Simulation summary

CaBaF4 in #166 / DFT-PBEsol / hole mass (harmonic mean over directions) 3.571 m_e